First-principles data

Crystal  Symmetry  Functional  Result
PbLi2Sn  Fm-3m  LDA  lowest zone-center optical phonon frequency (negative if imaginary) 16.70 cm⁻¹
ordered Cd2PbS1.5Se1.5  P3m1  PBEsol+U  conduction-band effective mass 0.28 m_0